Relaxed structures from a DFT study of these cases:
- Al on Ga's site with added H near the interface of amorphous Al2O3 on β-Ga2O3(-201)
- Al on Ga's site near the interface of amorphous Al2O3 on β-Ga2O3(-201)

They can include metastable forms and reference structures, such as a clean host or a free molecule. Learned potentials proposed many of the starting structures, and made any amorphous part.

A periodic cell (Al49Ga59O162, charge +1, net moment 1 μB), relaxed in r2SCAN:
270
Lattice="10.5862 0 0 0.3246 10.5813 0 0 0 25.3893" pbc="T T T"
Al 0.444 9.937 0.032
Ga 5.95 8.683 0.135
Ga 3.661 6.662 0.23
Ga 9.862 2.254 0.349
Ga 7.806 0.148 0.424
Ga 1.68 4.228 0.467
O 3.369 4.858 0.815
O 5.431 6.944 0.783
O 7.6 9.069 1.019
O 0.973 2.656 1.075
O 0.389 5.508 1.074
O 4.752 9.959 1.101
O 9.576 0.468 1.165
O 3.871 1.914 1.245
O 6.189 4.025 1.167
O 8.378 6.132 1.163
O 6.641 1.443 1.257
O 2.59 7.702 1.28
O 10.476 8.494 1.303
O 1.834 10.431 1.311
O 8.788 3.391 1.389
Ga 6.442 5.886 2.026
Ga 4.33 3.765 2.094
Ga 2.066 1.6 2.24
Ga 8.68 8.025 2.191
Ga 3.2 9.278 2.175
Ga 1.028 7.191 2.255
Ga 5.055 0.796 2.431
Ga 7.259 2.901 2.491
Ga 9.368 4.949 2.487
Ga 10.831 10.114 2.632
O 4.927 5.312 3.129
O 2.746 3.218 3.154
O 7.108 7.363 3.15
O 3.305 0.384 3.302
O 5.496 2.524 3.34
O 9.887 6.719 3.261
O 7.659 4.636 3.364
O 2.066 6.031 3.426
O 4.28 8.187 3.414
O 1.479 8.835 3.409
O 9.246 9.451 3.449
O 0.616 1.078 3.486
O 6.451 10.252 3.503
O 8.322 1.762 3.592
O 10.514 3.924 3.561
Ga 3.776 6.497 3.967
Ga 5.978 8.535 4.022
Ga 1.649 4.361 4.077
Ga 7.785 0.102 4.164
Ga 10.001 2.264 4.16
Ga 9.754 6.882 5.14
Ga 3.193 0.52 5.165
Ga 5.378 2.646 5.204
Ga 7.56 4.767 5.217
Ga 1.381 8.955 5.255
O 4.897 0.954 5.719
O 9.268 5.204 5.727
O 0.853 7.276 5.741
O 7.078 3.078 5.754
O 3.069 9.428 5.752
O 4.223 3.842 5.941
O 1.492 4.487 5.939
O 6.409 5.964 5.947
O 3.666 6.605 5.87
O 8.608 8.058 5.95
O 5.862 8.71 5.903
O 7.686 0.26 6.003
O 2.061 1.717 5.966
O 9.87 2.39 6.004
O 10.792 10.168 5.983
Ga 4.854 5.381 6.946
Ga 4.101 8.351 6.948
Ga 0.505 1.134 6.991
Ga 8.106 2.028 7.024
Ga 2.682 3.252 6.978
Ga 10.291 4.143 6.994
Ga 1.901 6.233 6.963
Ga 7.056 7.489 6.963
Ga 9.236 9.588 6.993
Ga 6.256 10.483 6.983
O 9.319 0.776 8.01
O 6.548 1.444 8.017
O 0.922 2.899 7.998
O 8.735 3.572 8.024
O 3.11 5.021 7.988
O 0.352 5.658 8.01
O 5.283 7.123 7.979
O 2.531 7.778 7.962
O 7.463 9.229 7.995
O 4.718 9.889 7.988
O 1.544 0.064 8.223
O 3.726 2.191 8.212
O 5.896 4.321 8.214
O 8.088 6.425 8.22
O 10.274 8.524 8.227
Ga 3.242 0.507 8.766
Ga 5.405 2.649 8.798
Ga 7.579 4.763 8.81
Ga 9.783 6.847 8.799
Ga 1.388 8.958 8.78
Ga 5.186 7.245 9.844
Ga 9.206 0.908 9.864
Ga 0.801 3.038 9.855
Ga 2.991 5.148 9.856
Ga 7.359 9.36 9.856
O 0.315 1.355 10.419
O 2.502 3.465 10.408
O 4.685 5.58 10.436
O 6.872 7.684 10.433
O 9.047 9.808 10.427
O 3.13 0.632 10.63
O 8.05 2.11 10.643
O 10.237 4.233 10.646
O 4.017 8.421 10.63
O 1.271 9.087 10.641
O 6.197 10.567 10.618
O 5.298 2.778 10.667
O 7.484 4.893 10.68
O 1.835 6.338 10.653
O 9.678 6.984 10.668
Ga 1.368 0.274 11.627
Ga 6.489 1.527 11.643
Ga 4.649 9.975 11.615
Ga 3.54 2.423 11.673
Ga 8.677 3.659 11.656
Ga 5.694 4.53 11.722
Ga 0.282 5.757 11.688
Ga 7.903 6.626 11.711
Ga 2.471 7.854 11.669
Ga 10.099 8.731 11.662
O 1.996 1.806 12.649
O 10.723 10.281 12.639
O 4.743 1.181 12.713
O 6.932 3.301 12.744
O 4.097 3.996 12.682
O 6.335 6.065 12.717
O 8.541 8.168 12.673
O 2.898 9.599 12.674
O 7.522 0.451 12.85
O 9.139 5.409 12.783
O 0.703 7.532 12.78
O 5.672 8.908 12.849
O 9.723 2.596 12.85
O 1.364 4.701 12.867
O 3.452 6.774 12.962
Ga 9.231 0.905 13.331
Ga 0.841 3.023 13.38
Al 2.974 5.139 13.44
Ga 7.368 9.345 13.399
Ga 5.146 7.256 13.459
Al 2.826 9.735 14.436
Al 4.692 1.218 14.505
Al 6.902 3.384 14.534
Al 9.156 5.49 14.6
Al 0.588 7.637 14.585
O 6.315 1.761 15.008
O 4.48 10.168 14.969
O 8.555 3.87 15.103
O 0.206 5.974 15.118
O 2.194 8.234 15.149
O 1.322 0.238 15.158
O 9.103 0.976 15.181
O 0.755 2.914 15.217
O 5.681 4.529 15.22
O 2.888 5.025 15.186
O 8.033 6.676 15.324
O 5.345 7.375 15.311
O 7.283 9.493 15.252
O 3.552 2.308 15.352
O 10.017 8.749 15.393
Al 6.447 6.075 15.92
Al 1.89 1.724 15.988
Al 7.356 0.665 16.065
Al 4.075 3.909 16.069
Al 10.537 10.348 16.148
Al 9.669 2.73 16.215
Al 5.593 9.048 16.161
Al 1.393 5.156 16.412
Al 8.486 8.281 16.409
Al 2.374 8.304 16.945
O 5.72 0.121 17.124
O 0.121 1.366 17.124
O 7.988 2.216 17.098
O 10.516 4.172 17.188
O 8.755 10.178 17.225
O 1.543 6.779 17.343
O 6.765 8.069 17.336
O 3.976 9.055 17.259
O 2.698 4.189 17.395
O 6.937 5.25 17.398
O 2.636 1.044 17.541
O 1.067 9.442 17.461
O 5.125 3.482 17.686
O 9.331 7.194 17.702
Al 4.126 0.146 17.91
Al 6.995 3.407 18.09
Al 1.117 0.429 18.253
Al 8.218 5.952 18.361
Al 7.708 0.495 18.712
Al 3.831 4.114 18.713
Al 0.346 7.439 18.668
Al 10.233 4.126 18.915
O 8.479 4.258 18.979
Al 6.613 8.259 19.105
O 6.656 1.904 19.216
O 10.702 5.775 19.561
O 2.066 7.921 19.643
O 4.362 0.451 19.667
O 4.159 5.569 19.655
O 7.486 6.81 19.724
O 4.909 8.342 19.708
O 7.544 9.627 19.699
O 1.064 0.203 19.936
O 9.114 0.745 19.854
O 0.46 2.901 19.885
O 10.253 8.634 19.909
O 3.476 2.949 20
Al 3.584 7.181 20.109
Al 5.201 2.077 20.293
Al 1.943 3.106 20.836
Al 4.407 9.716 20.796
Al 1.198 9.103 20.879
Al 8.989 9.557 20.927
Al 10.562 1.324 20.957
O 5.802 3.724 20.971
Al 5.006 5.303 21.338
Al 0.311 5.834 21.311
Al 7.962 6.487 21.402
O 1.655 4.686 21.686
O 9.225 5.243 21.836
O 4.06 6.872 21.796
O 2.888 9.462 21.756
O 10.557 10.261 21.901
O 5.367 1.482 21.985
O 1.559 1.841 21.961
O 0.858 7.364 21.994
O 8.616 8.027 21.953
O 6.38 6.244 22.072
O 5.533 9.319 22.083
O 9.459 2.212 22.205
O 7.79 0.001 22.278
Al 6.133 0.079 22.754
Al 5.589 3.142 22.778
O 4.27 4.411 22.762
Al 5.457 7.645 22.834
Al 8.868 3.746 22.899
Al 9.226 0.649 23.228
Al 2.637 4.772 23.193
O 7.177 3.71 23.496
Al 3.086 9.422 23.561
Al 1.729 1.728 23.699
Al 0.959 7.38 23.741
Al 8.602 8.255 23.722
O 6.889 7.952 23.999
O 3.045 0.54 24.104
O 2.047 3.415 24.159
O 2.179 6.154 24.209
O 9.852 7.02 24.246
O 4.246 8.17 24.183
O 1.502 8.967 24.248
O 0.214 1.03 24.34
O 5.261 2.42 24.417
O 9.747 4.134 24.398
O 9.388 9.72 24.382
O 6.192 10.499 24.504
O 8.243 1.662 24.658
Al 4.481 0.972 25.16
Al 6.808 2.884 25.165
Al 9.574 5.634 25.309

A periodic cell (Al49Ga59O162), relaxed in HSE06:
270
Lattice="10.5862 0 0 0.3246 10.5813 0 0 0 25.3893" pbc="T T T"
Al 0.461 9.94 0.023
Ga 5.968 8.688 0.11
Ga 3.67 6.663 0.214
Ga 9.872 2.258 0.348
Ga 7.832 0.149 0.418
Ga 1.682 4.239 0.435
O 3.369 4.859 0.814
O 5.443 6.947 0.768
O 7.604 9.081 1.021
O 0.983 2.672 1.073
O 0.395 5.519 1.067
O 4.761 9.956 1.102
O 9.593 0.47 1.17
O 3.881 1.911 1.238
O 6.204 4.018 1.158
O 8.389 6.136 1.166
O 6.649 1.436 1.26
O 2.609 7.694 1.291
O 10.485 8.496 1.315
O 1.844 10.429 1.318
O 8.814 3.387 1.416
Ga 6.447 5.893 2.01
Ga 4.335 3.766 2.08
Ga 2.071 1.605 2.229
Ga 1.035 7.193 2.25
Ga 8.685 8.032 2.182
Ga 3.213 9.28 2.161
Ga 5.065 0.796 2.414
Ga 7.266 2.902 2.478
Ga 9.374 4.95 2.478
Ga 10.84 10.112 2.625
O 4.93 5.318 3.111
O 7.11 7.37 3.14
O 2.755 3.218 3.152
O 3.312 0.39 3.299
O 5.502 2.527 3.335
O 9.89 6.718 3.263
O 7.663 4.639 3.362
O 2.071 6.032 3.431
O 4.285 8.189 3.418
O 1.479 8.836 3.413
O 9.248 9.459 3.444
O 0.616 1.084 3.477
O 6.452 10.258 3.51
O 8.321 1.769 3.602
O 10.519 3.931 3.57
Ga 3.781 6.499 3.956
Ga 5.983 8.539 4.014
Ga 1.655 4.361 4.069
Ga 7.788 0.107 4.159
Ga 10.003 2.269 4.152
Ga 9.76 6.878 5.138
Ga 3.198 0.517 5.158
Ga 5.383 2.643 5.196
Ga 7.564 4.763 5.212
Ga 1.384 8.951 5.254
O 4.898 0.955 5.716
O 9.269 5.203 5.727
O 0.855 7.275 5.74
O 3.071 9.428 5.748
O 7.078 3.078 5.752
O 1.502 4.481 5.935
O 3.675 6.599 5.865
O 5.868 8.702 5.899
O 7.689 0.255 6.001
O 2.07 1.706 5.977
O 9.876 2.386 6.001
O 4.234 3.832 5.955
O 6.419 5.953 5.961
O 8.617 8.049 5.96
O 10.799 10.16 5.996
Ga 4.856 5.379 6.949
Ga 4.103 8.349 6.943
Ga 0.507 1.132 6.992
Ga 8.107 2.027 7.021
Ga 2.684 3.248 6.979
Ga 10.292 4.14 6.991
Ga 1.903 6.229 6.96
Ga 7.057 7.487 6.964
Ga 9.236 9.586 6.994
Ga 6.257 10.483 6.98
O 2.526 7.783 7.949
O 9.315 0.779 8.011
O 6.542 1.449 8.007
O 0.92 2.901 7.999
O 8.729 3.576 8.012
O 3.107 5.024 7.992
O 0.347 5.662 7.999
O 5.278 7.125 7.981
O 7.458 9.231 7.996
O 4.713 9.893 7.976
O 1.545 0.06 8.225
O 3.726 2.187 8.218
O 5.897 4.317 8.221
O 8.089 6.423 8.223
O 10.275 8.52 8.228
Ga 3.241 0.504 8.77
Ga 5.403 2.648 8.803
Ga 7.578 4.763 8.811
Ga 9.782 6.847 8.8
Ga 1.386 8.957 8.781
Ga 5.18 7.242 9.849
Ga 9.2 0.905 9.869
Ga 0.799 3.034 9.86
Ga 2.988 5.144 9.864
Ga 7.352 9.358 9.861
O 0.311 1.35 10.406
O 2.5 3.46 10.402
O 4.682 5.574 10.429
O 6.868 7.679 10.422
O 9.043 9.803 10.415
O 3.128 0.622 10.631
O 8.044 2.103 10.649
O 4.015 8.413 10.643
O 1.267 9.079 10.64
O 6.192 10.561 10.628
O 5.295 2.771 10.67
O 10.237 4.227 10.654
O 7.485 4.888 10.679
O 1.835 6.33 10.668
O 9.679 6.98 10.666
Ga 1.359 0.272 11.629
Ga 4.642 9.972 11.629
Ga 6.482 1.524 11.657
Ga 3.534 2.42 11.682
Ga 8.671 3.654 11.662
Ga 5.687 4.528 11.73
Ga 0.274 5.756 11.698
Ga 7.895 6.626 11.713
Ga 2.461 7.852 11.682
Ga 10.089 8.73 11.667
O 1.98 1.812 12.63
O 10.704 10.29 12.62
O 4.731 1.181 12.724
O 6.922 3.302 12.745
O 4.082 4.003 12.671
O 6.319 6.071 12.699
O 8.523 8.176 12.657
O 2.879 9.595 12.675
O 7.52 0.444 12.847
O 9.72 2.587 12.843
O 9.131 5.415 12.779
O 0.688 7.537 12.79
O 5.671 8.9 12.846
O 1.356 4.694 12.869
O 3.446 6.77 12.97
Ga 9.222 0.904 13.349
Ga 0.832 3.018 13.388
Al 2.962 5.137 13.447
Ga 7.36 9.346 13.416
Ga 5.139 7.256 13.468
Al 2.797 9.733 14.441
Al 4.674 1.208 14.528
Al 6.892 3.381 14.543
Al 9.143 5.496 14.601
Al 0.566 7.645 14.604
O 4.452 10.152 14.943
O 6.301 1.76 15.003
O 1.298 0.242 15.144
O 8.549 3.877 15.078
O 0.193 5.977 15.112
O 9.089 0.98 15.185
O 0.741 2.905 15.214
O 5.673 4.534 15.209
O 2.873 5.015 15.186
O 2.168 8.239 15.16
O 8.02 6.678 15.317
O 5.341 7.372 15.312
O 7.268 9.49 15.256
O 3.531 2.302 15.361
O 9.99 8.757 15.402
Al 6.442 6.074 15.919
Al 1.858 1.708 16.003
Al 7.314 0.674 16.113
Al 4.059 3.906 16.08
Al 9.652 2.731 16.209
Al 5.569 9.054 16.165
Al 10.502 10.357 16.172
Al 1.38 5.161 16.422
Al 8.462 8.299 16.428
Al 2.341 8.318 16.965
O 5.645 0.126 17.057
O 0.112 1.373 17.119
O 7.979 2.258 17.06
O 10.505 4.171 17.177
O 8.722 10.206 17.235
O 1.508 6.788 17.334
O 6.754 8.081 17.337
O 3.951 9.05 17.255
O 2.685 4.214 17.404
O 6.929 5.254 17.392
O 2.604 1.034 17.543
O 1.04 9.461 17.451
O 5.102 3.518 17.657
O 9.311 7.195 17.704
Al 4.094 0.14 17.909
Al 6.977 3.405 18.077
Al 1.079 0.429 18.282
Al 8.207 5.949 18.358
Al 3.826 4.125 18.714
Al 0.33 7.418 18.685
Al 7.791 0.539 18.816
Al 10.222 4.11 18.905
O 8.47 4.259 18.963
Al 6.63 8.273 19.11
O 6.625 1.918 19.161
O 10.703 5.747 19.552
O 2.107 7.907 19.618
O 4.365 0.445 19.659
O 4.177 5.566 19.663
O 7.481 6.806 19.719
O 4.926 8.344 19.708
O 7.548 9.633 19.702
O 9.136 0.686 19.893
O 0.458 2.878 19.854
O 10.306 8.585 19.917
O 1.159 0.178 19.951
O 3.481 2.946 19.986
Al 3.611 7.18 20.113
Al 5.214 2.068 20.272
Al 1.935 3.07 20.812
Al 1.231 9.107 20.837
Al 4.412 9.715 20.789
Al 10.521 1.277 20.9
Al 9.059 9.605 20.861
O 5.803 3.717 20.971
Al 5.025 5.298 21.34
Al 0.32 5.818 21.301
Al 7.984 6.495 21.392
O 1.66 4.658 21.665
O 9.234 5.235 21.834
O 4.091 6.864 21.796
O 2.912 9.427 21.759
O 1.565 1.829 21.95
O 8.646 8.03 21.917
O 10.597 10.241 21.914
O 5.402 1.473 21.969
O 0.901 7.316 21.999
O 6.405 6.241 22.072
O 5.537 9.322 22.079
O 9.489 2.208 22.24
O 8.142 10.537 22.327
Al 6.156 0.068 22.746
Al 5.601 3.132 22.759
O 4.282 4.408 22.764
Al 5.48 7.648 22.817
Al 8.883 3.733 22.901
Al 9.261 0.643 23.212
Al 2.641 4.76 23.164
O 7.185 3.692 23.49
Al 3.101 9.411 23.549
Al 1.729 1.722 23.672
Al 0.973 7.37 23.729
Al 8.623 8.301 23.662
O 6.915 7.973 23.979
O 3.046 0.533 24.097
O 2.048 3.411 24.144
O 2.192 6.134 24.21
O 9.86 7.045 24.238
O 4.264 8.161 24.18
O 1.525 8.95 24.259
O 0.234 1.027 24.356
O 5.265 2.414 24.405
O 9.737 4.153 24.411
O 9.416 9.728 24.401
O 6.186 10.498 24.498
O 8.257 1.671 24.682
Al 4.482 0.97 25.143
Al 6.812 2.873 25.145
Al 9.58 5.663 25.297

A periodic cell (Al49Ga59O162, charge -1, net moment 1 μB), relaxed in HSE06:
270
Lattice="10.5862 0 0 0.3246 10.5813 0 0 0 25.3893" pbc="T T T"
Al 0.462 9.934 0.024
Ga 5.966 8.688 0.107
Ga 3.672 6.656 0.217
Ga 9.872 2.25 0.349
Ga 7.832 0.15 0.415
Ga 1.684 4.233 0.44
O 3.375 4.852 0.797
O 5.446 6.944 0.751
O 7.609 9.077 1.004
O 0.985 2.661 1.059
O 6.205 4.017 1.146
O 0.401 5.516 1.051
O 4.763 9.957 1.085
O 9.591 0.468 1.16
O 6.651 1.439 1.241
O 3.883 1.908 1.228
O 8.393 6.134 1.151
O 2.607 7.696 1.274
O 10.489 8.499 1.301
O 1.843 10.427 1.307
O 8.808 3.388 1.393
Ga 6.449 5.891 2.004
Ga 4.337 3.764 2.076
Ga 2.071 1.603 2.228
Ga 1.038 7.194 2.247
Ga 8.686 8.031 2.178
Ga 3.212 9.278 2.159
Ga 5.062 0.796 2.413
Ga 7.267 2.903 2.474
Ga 9.373 4.951 2.473
Ga 10.84 10.112 2.624
O 2.752 3.22 3.134
O 4.931 5.318 3.097
O 7.11 7.37 3.125
O 3.312 0.387 3.289
O 5.503 2.525 3.324
O 9.892 6.72 3.25
O 7.663 4.638 3.351
O 2.075 6.031 3.417
O 4.287 8.186 3.405
O 1.482 8.835 3.404
O 9.247 9.46 3.432
O 0.616 1.085 3.468
O 6.454 10.255 3.495
O 8.323 1.766 3.587
O 10.521 3.928 3.554
Ga 3.784 6.496 3.96
Ga 5.984 8.536 4.015
Ga 1.656 4.361 4.069
Ga 7.787 0.106 4.159
Ga 10.003 2.269 4.154
Ga 9.757 6.879 5.132
Ga 3.197 0.517 5.156
Ga 5.381 2.644 5.192
Ga 7.563 4.765 5.207
Ga 1.383 8.951 5.25
O 4.899 0.954 5.711
O 7.078 3.078 5.747
O 9.269 5.202 5.72
O 0.855 7.274 5.736
O 3.071 9.427 5.744
O 4.23 3.834 5.949
O 1.497 4.483 5.934
O 3.672 6.601 5.866
O 5.866 8.706 5.899
O 7.688 0.258 5.999
O 2.067 1.707 5.973
O 9.873 2.387 6
O 6.416 5.956 5.955
O 8.615 8.052 5.957
O 10.798 10.161 5.991
Ga 4.855 5.379 6.946
Ga 4.101 8.35 6.945
Ga 0.506 1.132 6.99
Ga 8.104 2.029 7.022
Ga 2.682 3.249 6.975
Ga 10.29 4.142 6.992
Ga 1.901 6.231 6.961
Ga 7.056 7.488 6.96
Ga 9.235 9.587 6.991
Ga 6.255 10.483 6.981
O 9.314 0.779 8.012
O 6.542 1.448 8.013
O 0.918 2.901 8
O 8.73 3.575 8.018
O 3.106 5.022 7.993
O 0.347 5.662 8.005
O 5.279 7.125 7.982
O 2.526 7.782 7.956
O 7.458 9.232 7.998
O 4.712 9.893 7.983
O 1.54 0.065 8.233
O 3.722 2.191 8.223
O 5.892 4.321 8.226
O 8.085 6.427 8.23
O 10.27 8.525 8.236
Ga 3.238 0.506 8.772
Ga 5.401 2.649 8.804
Ga 7.576 4.764 8.812
Ga 9.78 6.848 8.802
Ga 1.384 8.958 8.783
Ga 5.178 7.243 9.847
Ga 9.197 0.906 9.866
Ga 0.796 3.036 9.857
Ga 2.985 5.145 9.861
Ga 7.35 9.359 9.858
O 0.305 1.355 10.422
O 2.494 3.463 10.417
O 4.676 5.579 10.443
O 6.862 7.684 10.438
O 9.037 9.808 10.431
O 3.125 0.625 10.641
O 1.264 9.082 10.649
O 6.192 10.56 10.641
O 8.044 2.102 10.662
O 5.291 2.773 10.679
O 10.236 4.225 10.667
O 7.481 4.89 10.688
O 1.834 6.329 10.68
O 9.675 6.982 10.676
O 4.014 8.411 10.656
Ga 1.356 0.272 11.63
Ga 4.639 9.972 11.629
Ga 6.479 1.524 11.657
Ga 3.532 2.421 11.685
Ga 8.669 3.654 11.663
Ga 5.684 4.529 11.732
Ga 0.272 5.756 11.7
Ga 7.894 6.627 11.715
Ga 2.46 7.852 11.683
Ga 10.088 8.731 11.669
O 1.981 1.808 12.647
O 10.704 10.287 12.636
O 4.729 1.184 12.733
O 4.081 4.001 12.686
O 6.321 6.069 12.716
O 8.524 8.174 12.672
O 2.877 9.596 12.683
O 6.919 3.303 12.755
O 9.129 5.416 12.79
O 0.686 7.538 12.798
O 7.512 0.45 12.863
O 9.713 2.593 12.859
O 1.351 4.698 12.883
O 5.664 8.905 12.862
O 3.441 6.773 12.983
Ga 9.218 0.905 13.347
Ga 0.83 3.019 13.387
Al 2.96 5.138 13.45
Ga 7.357 9.347 13.413
Ga 5.137 7.256 13.469
Al 2.794 9.734 14.443
Al 4.672 1.211 14.529
Al 6.888 3.383 14.545
Al 9.141 5.496 14.604
Al 0.563 7.646 14.603
O 6.297 1.765 15.017
O 4.447 10.158 14.956
O 8.543 3.88 15.093
O 0.189 5.98 15.123
O 1.295 0.239 15.154
O 9.087 0.982 15.19
O 0.739 2.906 15.219
O 5.67 4.534 15.218
O 2.87 5.018 15.193
O 2.164 8.24 15.165
O 8.019 6.678 15.328
O 5.338 7.373 15.319
O 7.266 9.491 15.26
O 3.529 2.303 15.369
O 9.989 8.756 15.407
Al 6.438 6.075 15.921
Al 1.857 1.709 16.005
Al 7.315 0.671 16.11
Al 4.057 3.907 16.082
Al 9.651 2.729 16.21
Al 5.569 9.055 16.165
Al 10.502 10.358 16.171
Al 1.377 5.161 16.422
Al 8.461 8.299 16.427
Al 2.339 8.318 16.966
O 5.646 0.123 17.064
O 0.109 1.373 17.124
O 7.981 2.252 17.074
O 10.505 4.171 17.18
O 8.723 10.204 17.235
O 1.51 6.787 17.338
O 6.755 8.081 17.34
O 3.948 9.049 17.259
O 2.683 4.214 17.408
O 6.923 5.255 17.398
O 2.602 1.033 17.545
O 1.037 9.459 17.456
O 5.101 3.516 17.662
O 9.311 7.195 17.706
Al 4.091 0.139 17.908
Al 6.975 3.406 18.08
Al 1.076 0.427 18.283
Al 8.204 5.953 18.358
Al 3.825 4.126 18.716
Al 0.331 7.422 18.684
Al 7.795 0.547 18.809
Al 10.222 4.114 18.907
O 8.47 4.263 18.965
Al 6.632 8.279 19.109
O 6.625 1.92 19.165
O 10.706 5.75 19.552
O 2.108 7.91 19.616
O 4.362 0.448 19.657
O 4.176 5.569 19.658
O 7.48 6.812 19.719
O 4.926 8.348 19.702
O 7.55 9.639 19.698
O 9.142 0.691 19.883
O 0.46 2.882 19.854
O 10.306 8.588 19.915
O 1.163 0.178 19.951
O 3.478 2.949 19.987
Al 3.613 7.184 20.11
Al 5.211 2.071 20.27
Al 1.933 3.074 20.815
Al 1.23 9.107 20.84
Al 4.413 9.718 20.787
Al 10.523 1.278 20.9
Al 9.06 9.611 20.86
O 5.802 3.721 20.964
Al 5.025 5.301 21.338
Al 0.32 5.822 21.302
Al 7.984 6.5 21.392
O 1.66 4.662 21.663
O 9.233 5.238 21.825
O 4.094 6.868 21.789
O 2.916 9.429 21.756
O 1.566 1.83 21.949
O 8.647 8.034 21.915
O 10.598 10.242 21.908
O 5.4 1.475 21.962
O 0.901 7.322 21.993
O 6.405 6.242 22.068
O 5.548 9.323 22.065
O 9.49 2.21 22.23
O 8.145 10.549 22.312
Al 6.16 0.071 22.739
Al 5.601 3.132 22.758
O 4.281 4.408 22.756
Al 5.482 7.653 22.816
Al 8.883 3.733 22.895
Al 9.261 0.647 23.213
Al 2.642 4.759 23.167
O 7.186 3.691 23.481
Al 3.102 9.414 23.549
Al 1.73 1.721 23.674
Al 0.976 7.372 23.727
Al 8.626 8.297 23.665
O 6.916 7.973 23.971
O 3.05 0.535 24.089
O 2.05 3.409 24.14
O 2.197 6.14 24.195
O 9.863 7.042 24.228
O 4.269 8.17 24.166
O 1.525 8.953 24.249
O 0.234 1.024 24.346
O 5.269 2.412 24.397
O 9.742 4.157 24.392
O 9.418 9.726 24.389
O 6.189 10.498 24.485
O 8.261 1.666 24.664
Al 4.488 0.966 25.142
Al 6.816 2.87 25.146
Al 9.584 5.658 25.291
